crystal, method, remark, result
"Si adatom (single, isolated) on monolayer h-BN", transition-state theory on r²SCAN+rVV10, this method missed its lab check on barriers, adatom hop rate per path along the easy diffusion direction at 25 °C 730000 s⁻¹; adatom hop rate per path along the easy diffusion direction at 100 °C 2.1e+07 s⁻¹; adatom hop rate per path along the easy diffusion direction at 250 °C 9.6e+08 s⁻¹; adatom hop rate per path along the easy diffusion direction at 400 °C 8e+09 s⁻¹
"isolated Au_ad on Ru(0001) (biaxial tension, ε = 3%)", transition-state theory on PBEsol with r²SCAN+rVV10's prefactor, "not checked against measurements; only a scale, as the barrier is under 3 kT", adatom hop rate per path along the easy diffusion direction at 250 °C 6.1e+10 s⁻¹; adatom hop rate per path along the easy diffusion direction at 400 °C 1.2e+11 s⁻¹